{"formula": "orthorhombic Ir₂Co", "sg": "Immm", "case": "(100) facet, t_film = 6.7 Å", "xc": "GGA-PBEsol", "workfunction [eV]": 4.74}